ScPt5Sb in No. 123, +3.6% uniaxial strain parallel to [100] by r2SCAN meta-GGA → electronic density of states near the Fermi level (within about 0.2 eV) 0.146 states/eV per atom, E_strained − E_unstrained 10.84 meV/atom, uniaxial stress (+ tensile, − compressive) 5.757 GPa
BaSnBi2 in No. 63, (100) biaxial strain, ε_∥ = +3%, ε_⊥ = 0 by r2SCAN meta-GGA → electronic density of states near the Fermi level (within about 0.2 eV) 0.458 states/eV per atom, E_strained − E_unstrained 13.15 meV/atom, average in-plane normal stress (+ tensile, − compressive) 1.965 GPa
Cu3NiSe2S2 in No. 35 by HSE06 hybrid DFT → electronic density of states near the Fermi level (within about 0.2 eV) 0.237 states/eV per atom
Fe2NiZnC in No. 123, at the lattice parameters of Fe2NiZnN by PBEsol+SOC → electronic density of states near the Fermi level (within about 0.2 eV) 0.809 states/eV per atom, maximum site-projected spin moment 1.362 Bohr magnetons, maximum absolute local orbital moment 0.019 Bohr magnetons
RhCu6Pt in P-6m2 by TPSS → electronic density of states near the Fermi level (within about 0.2 eV) 0.560 states/eV per atom
CoPt in No. 129 by HSE06 hybrid DFT → electronic density of states near the Fermi level (within about 0.2 eV) 0.463 states/eV per atom, spin polarization ratio near the Fermi energy -51.40 %, maximum site-projected spin moment 2.263 Bohr magnetons; vs expt.: CoPt (CuAuI type, P4/mmm): ordered moment 1.6 μB (for Co, atomically ordered)
FeCo2Zn in No. 225 by DFT (PBEsol) → electronic density of states near the Fermi level (within about 0.2 eV) 0.727 states/eV per atom, average v_F 2.538 10⁵ m/s, spin polarization ratio near the Fermi energy -45.20 %, Hill-averaged shear modulus G_H 84.14 GPa, Young's modulus (Voigt–Reuss–Hill average) 222.2 GPa, elastic stiffness constant C11 249.0 GPa
UPt4Ag in No. 216 by HSE06 hybrid DFT (remark: doubtful: the cells may be in different spin or electronic states, so their differences needn't come from the stated change) → electronic density of states near the Fermi level (within about 0.2 eV) 0.589 states/eV per atom
ZrTaSe2Te2 in No. 164, 2 GPa by r2SCAN+D3(BJ) → electronic density of states near the Fermi level (within about 0.2 eV) 0.455 states/eV per atom
MoCo4Pt in No. 216 by WC → electronic density of states near the Fermi level (within about 0.2 eV) 1.513 states/eV per atom, spin polarization ratio near the Fermi energy -56.89 %, maximum site-projected spin moment 0.772 Bohr magnetons
FeCo7 in No. 187 by AM05 → electronic density of states near the Fermi level (within about 0.2 eV) 0.974 states/eV per atom, spin polarization ratio near the Fermi energy -55.30 %, maximum site-projected spin moment 2.409 Bohr magnetons
CaPtGa6 in No. 123 by r2SCAN meta-GGA → electronic density of states near the Fermi level (within about 0.2 eV) 0.285 states/eV per atom
TiTa4Re5 in No. 123 by HSE06 hybrid DFT → electronic density of states near the Fermi level (within about 0.2 eV) 0.400 states/eV per atom, Hill-averaged shear modulus G_H 139.1 GPa, Young's modulus (Voigt–Reuss–Hill average) 360.1 GPa, elastic stiffness constant C11 513.9 GPa, elastic stiffness constant C12 182.4 GPa, elastic stiffness constant C13 179.8 GPa
Mo2GaC MAX phase by LDA+SOC → electronic density of states near the Fermi level (within about 0.2 eV) 0.588 states/eV per atom
ScNb2Al4 in I4/mmm, on the lattice of LuNb2Al4 by DFT (PBEsol) → electronic density of states near the Fermi level (within about 0.2 eV) 0.490 states/eV per atom
NiCu3O6 in No. 65 by PBEsol+SOC → electronic density of states near the Fermi level (within about 0.2 eV) 0.770 states/eV per atom, maximum site-projected spin moment 0.582 Bohr magnetons, maximum absolute local orbital moment 0.080 Bohr magnetons